With WC, we obtain for substitutional vanadium on the strontium site in strontium orthostannate (#64) (with 25% vanadium) a net spin magnetisation per cell of 1 μB and a largest atomic spin magnetic moment of 0.886 μB. With r²SCAN, we obtain for Ta substituting for Nb (site 2 of 2) in Nb3SnS6 (P6322) (1 in 12) an electronic density of states near the Fermi level (within about 0.4 eV) of 0.323 states/eV per atom. Calculations on Nb5Al3 (#140) with vdW-DF3-opt2 (remark: doubtful: it includes the strain energy of another functional's geometry) yield a formation energy of -0.23 eV/atom. With r²SCAN, we obtain for AuAg5Zn6 (C2/m) an electronic density of states near the Fermi level (within about 0.4 eV) of 0.231 states/eV per atom. With BLYP, we obtain for substitutional cadmium on the magnesium site in Mg4IrCu (#97) (sublattice concentration 1/32) an electronic density of states near the Fermi level (within about 0.4 eV) of 0.272 states/eV per atom. With PBEsol, we obtain for Al6P5As (C2) a bulk modulus of 84 GPa. Calculations on the La4CuZn(110) surface (#123) (t_film = 5.2 Å) with HSE06 yield an electronic density of states near the Fermi level (within about 0.2 eV) of 0.885 states/eV per atom. With mBEEF, we obtain for Mo substituting for Zn in Cu2ZnSnS4 (I-42m) (1 in 5) (remark: doubtful: it includes the strain energy of another functional's geometry) an energy of substitution of 2.29 eV.